Calculated properties

Formula & Symmetry & Case & Method & Remark & Result \\
\hline
single interstitial Cu atom in a-TiSi$_{2}$O$_{6}$ & - & q = +1, mean over supercells & r2SCAN & a learned potential made the glass & Bader charge of copper (Cu) at the beginning of the diffusion hop 0.76 e; net magnetic moment (spin) before the hop 0 μB; closest-atom distance from Cu at the starting site for migration 1.84 Å; strain energy of the glass in the initial state of migration 0.51 eV \\
SiH3SiHSiH3 adsorbed on Si-terminated tetragonal WSi2(112) & - & - & optB88-vdW//rev-vdW-DF2 & the same calculation in rev-vdW-DF2 missed its lab check & reaction energy of formation from gaseous SiH$_{4}$ and gaseous H$_{2}$ -1.16 eV \\
OH-terminated amorphous SiO$_{2}$ (4.1 OH nm⁻²) & - & Hf atom (bonded to 4 N, and to O of the surface) of intact adsorbed Hf(NEtMe)4, surface coverage 0.69 nm⁻² & r2SCAN ΔSCF on r2SCAN+rVV10 geometries & its lab check passed, but had no case like this; one small patch, and a learned potential made the glass; the surface is metastable, as it has a lower form; its calibration, in a metal, may not carry over; at best metastable, as a reacted form is lower; less sure for a transition metal in a compound & Hf 4f7/2 core-electron binding energy (CEBE) from the adsorbate-free substrate's vacuum level on a scale anchored to one measured line 20.81 eV \\
gaseous Ge(O)H & - & name: hydridooxogermanium & ωB97X-D3(BJ) & - & q$_{Hirshfeld}$(Ge) 0.41 e; q$_{Hirshfeld}$(O) -0.38 e; q$_{Hirshfeld}$(H) -0.02 e; Ge Hirshfeld spin population 0.44; O Hirshfeld spin population 0.37; H Hirshfeld spin population 0.19 \\
Si & #227 & bismuth at a substitutional silicon site at the extrinsic stacking fault on the (111) plane, net charge +1 e & r2SCAN (VASP) & not checked against measurements & ΔE$_{seg}$ (site adjacent to the fault plane, nearest position, negative = segregation favored) 0.005 eV; E$_{seg}$ at the most stable site near the fault, negative for binding -0.076 eV \\
amorphous mixed oxide of indium, gallium and zinc in the atomic proportions 3:1:2 & - & O vacancy (charge +1; the missing O was bonded to 3 In; nearest metals In at 2.0 Å, In at 2.0 Å, In at 2.2 Å, Ga at 3.5 Å and Zn at 3.7 Å) & LAK on r2SCAN geometries & not checked against measurements; a learned potential made the glass; this form is never the stable one in HSE06 & RMS field spread σ$_{B}$ of the whole In, Ga and H EPR hyperfine pattern about its center of gravity 194.4 mT; residual In, Ga and H hyperfine-induced ESR width without the dominant nucleus (SD of the full spectrum about its centre) 82.0 mT; normalized participation ratio of the spin density (~170-atom cell) 0.077 \\
amorphous mixed oxide of indium, gallium and zinc in the atomic proportions 1:3:6 & - & O atom (bonded to 2 In, 1 Ga and 1 Zn; 3.44 Å from the defect) at an O vacancy (charge 0; the missing O was bonded to 1 In, 1 Ga and 1 Zn; nearest metals Ga at 1.7 Å, In at 1.8 Å, Zn at 2.5 Å, Zn at 3.3 Å and Zn at 3.5 Å) & HSE06 on r2SCAN geometries & such values missed their lab check; a learned potential made the glass & electric quadrupole coupling constant C_Q of the O-17 nucleus 6.01 MHz \\
gas-phase ion-pair formation e⁻ + Ru(allyl)2 → Ru(allyl)⁺ + allyl⁻ + e⁻ & - & - & CCSD(T)//ωB97X-D3(BJ) & not checked against measurements; a ground state's spin is unsure & 0 K thermochemical threshold energy 9.51 eV \\
the gas-phase reaction In(OtBu) → In(OH) + Me2C=CH2 & - & - & ωB97M(2)//PBE0-D3(BJ) & not checked against measurements & one-step enthalpy of the transition state relative to the reactants at 298 K 258.4 kJ mol⁻¹ \\
reactant complex of the gas-phase protolysis MoO2Br2 + (CH3)2NNH2 → MoO2(CH3N(CH3)NH)Br + HBr & - & 2S+1 = 1 & ωB97X-D3(BJ) & - & d(Mo–Br) for the bond broken by the reaction 2.49 Å; bond order (Mayer) of the Mo–Br bond broken on going from reactants to products 0.90; d(H–N) for the bond broken by the reaction 1.02 Å; bond order (Mayer) of the H–N bond broken on going from reactants to products 0.97; Mo–N separation for the bond created by the reaction 2.32 Å; Mo-N MBO (bond formed on reaction) 0.48 \\
4H-SiC & #186 & oxygen-carbon pair (O$_{i}$–C$_{Si}$), lowest-energy configuration for each charge state & HSE06 & not checked against measurements & change in defect formation energy at -1.5% volumetric strain under hydrostatic deformation, charge state 0 -22 meV; change in defect formation energy at +1.5% volumetric strain under hydrostatic deformation, charge state 0 20 meV; ΔE$_{form}$ (-2% biaxial strain, (001) plane, q = 0) -486 meV; ΔE$_{form}$ (+2% biaxial strain, (001) plane, q = 0) 410 meV; strain-induced shift in formation energy for the lowest-energy defect orientation, uniaxial stress along [100], -1% strain, q = 0 -125 meV; strain-induced shift in formation energy for the lowest-energy defect orientation, uniaxial stress along [100], +1% strain, q = 0 60 meV \\
zinc-blende AlP & #216 & tin at the phosphorus position (SnP), optimal growth conditions for doping, Sn at 0 eV and P at -1.49 eV on a chemical-potential scale where the pure elements are 0 & r2SCAN with HSE06 band edges & the defect may not keep this charge in a larger cell; an unsure finite-size correction; not checked against measurements & charge-state +3 formation energy (E$_{F}$ at the VB maximum) 1.42 eV \\
unimolecular decomposition of the isolated Rh(CO)(NO) cation to Rh(NO) + CO⁺ & - & - & ωB97M-V//ωB97X-D3(BJ) & not checked against measurements; unsure, as CCSD(T) disagrees; the double hybrid and the other functionals disagree & ΔE of dissociation at 0 K 7.77 eV \\
gaseous GaMe2(OH) & - & name: hydroxodimethylgallium & CCSD(T)//ωB97X-D3(BJ) & not checked against measurements & vertical IP 10.09 eV; ionization energy (adiabatic) 9.22 eV \\
a-InGaZnO$_{4}$ cooled at a rate of 3 × 10¹² K/s & - & In atom (bonded to 5 O; 2.61 Å from the defect) at interstitial H (charge +1; as a hydroxyl; nearest metals Zn at 2.5 Å, In at 2.6 Å, Ga at 2.9 Å, Zn at 2.9 Å and Zn at 3.1 Å) & HSE06 on r2SCAN geometries & such values missed their lab check, which had only other elements; a learned potential made the glass; includes a lasting rearrangement of the glass & ¹¹⁵In NQCC (C_Q) -255 MHz \\
free-standing (112) slab of tetragonal (P42/nmc) Hf$_{0.5}$Zr$_{0.5}$O$_{2}$ with 8 cation layers & - & indices based on a 3.6 × 3.6 × 5.2 Å unit cell, layered Hf/Zr ordering, 3 adsorbed NH$_{3}$ per face, 37 Å² surface cell & PBEsol on r2SCAN+rVV10 geometries & not checked against measurements & total energy of the corresponding bulk phase relative to the bulk m-phase (P21/c) 106.6 meV per cation \\
gas-phase EI fragmentation SiCl$_{2}$(NiPr$_{2}$) + e⁻ → [NiPr$_{2}$]⁺ (rearrangement ion) + SiCl$_{2}$ + 2e⁻ & - & - & B2GP-PLYP-D3(BJ)//ωB97X-D3(BJ) & not checked against measurements & 0 K thermochemical threshold energy 7.32 eV \\
HN(CH$_{3}$)$_{2}$/TaSi$_{2}$(10$\bar{1}$2) (Si-terminated) & - & - & RPBE//rev-vdW-DF2 & the same calculation in rev-vdW-DF2 missed its lab check on binding energies & adsorption free energy in the harmonic approximation at 200 °C and 10 Pa 0.80 eV; adsorption free energy in the harmonic approximation at 300 °C and 10 Pa 1.04 eV; adsorption free energy in the harmonic approximation at 400 °C and 10 Pa 1.29 eV \\
an isolated pair of neutral K and Te atoms & - & lowest electronic state found, head-on collision, by centre-of-mass energy & scalar-relativistic LDA & not checked against measurements & classical turning point at 1000 eV 0.601 Å; classical turning point at 3000 eV 0.4083 Å \\
OH-terminated amorphous Al$_{2}$O$_{3}$ (7.2 OH nm⁻²) & - & surface O atom (bonded to H and Al, and to Si of the adsorbate; 0.1 Å below the adsorbate-free surface's top heavy atom) beside intact adsorbed SiH3Cl, surface coverage 0.90 nm⁻² & r2SCAN on r2SCAN+rVV10 geometries & one small patch, and a learned potential made the glass; the surface is metastable, as it has a lower form; a bond of the surface opens & ground-state Bader charge of O -1.48 e; Bader charge of O with the core hole (hole charge included) -0.88 e \\
step AlF(ad) + H(ad) → Al(ad) + HF(ad) on the Al termination of RuAl(100) & - & - & harmonic transition-state theory on optB88-vdW//rev-vdW-DF2 & the same calculation in rev-vdW-DF2 missed its lab check on barriers; a lower path, on which other bonds change too, may exist; a lower minimum lies just before the saddle & log₁₀(k$_{1}$/s⁻¹), forward step, per site with θ = 1 for each adsorbed reactant, T = 200 °C -13.7; log₁₀(k$_{1}$/s⁻¹), forward step, per site with θ = 1 for each adsorbed reactant, T = 300 °C -8.9; log₁₀(k$_{1}$/s⁻¹), forward step, per site with θ = 1 for each adsorbed reactant, T = 400 °C -5.6 \\
MoI$_{3}$ on Si-terminated tetragonal MoSi$_{2}$(112) & - & - & optB88-vdW//rev-vdW-DF2 & the same calculation in rev-vdW-DF2 missed its lab check on binding energies & adsorption free energy in the harmonic approximation at 200 °C and 10 Pa -3.88 eV; adsorption free energy in the harmonic approximation at 300 °C and 10 Pa -3.58 eV; adsorption free energy in the harmonic approximation at 400 °C and 10 Pa -3.28 eV \\
Zr2Si & I4/mcm & 0.2 at.% excess Si & PBEsol + transition-state theory with r2SCAN vibrations & the same calculation in r2SCAN missed its lab check on diffusion in compounds; a lower path may exist & activation energy for net-transport (non-tracer) diffusion of Zr along the c axis at 300 °C 4.00 eV; log₁₀ of the c-axis Zr diffusivity for net mass transport (not the tracer diffusivity) in cm²/s at 100 °C -58.0; log₁₀ of the c-axis Zr diffusivity for net mass transport (not the tracer diffusivity) in cm²/s at 300 °C -39.2; log₁₀ of the c-axis Zr diffusivity for net mass transport (not the tracer diffusivity) in cm²/s at 400 °C -33.9 \\
amorphous Si$_{3}$N$_{4}$ film surface with NH$_{2}$ and NH site densities of 4.3 and 4.3 nm⁻², respectively & - & reaction N-H* + Ru(EtCp)2 → N-Ru(EtCp)* + EtCpH (Ru(EtCp)2 = bis(ethylcyclopentadienyl)ruthenium) at a full inhibitor layer of pivalic acid (bound by tBuCOOH + NH2* → C5H9O2* + NH3; 3.4 per nm²), less one molecule per cell,, 1.16 nm² slab cell, gas phase at 10 Pa & transition-state theory on HSE06-D3(BJ)//r2SCAN+rVV10 & not checked against measurements; a higher saddle may lie on the way; its edge-sharing tetrahedra may be unusually reactive; one patch of a glass that a learned potential made; the slab has a lower form; with estimated vibrations & log10 of net reaction events per site per second at 150 °C, disregarding competing reactions -43.4; log10 of net reaction events per site per second at 250 °C, disregarding competing reactions -35.4; log10 of net reaction events per site per second at 350 °C, disregarding competing reactions -29.9 \\